r2SCAN+rVV10 run on SrLa4Zn5 (space group P4/mmm) (remark: the magnetic order is undecided) finished: maximum atomic magnetic moment μ_max = 0.07 Bohr magnetons, saturation magnetisation μ_0M_s = 0.00 T, absolute value of the spin polarization at E_F = 1 %, ferromagnetic stabilization energy relative to the lowest competing magnetic order = 1 meV per magnetic atom
r2SCAN+rVV10 run on spinel Co3Se4 (space group Fd-3m) (remark: the magnetic order is undecided) finished: maximum atomic magnetic moment μ_max = 1.99 Bohr magnetons, saturation magnetisation μ_0M_s = 0.00 T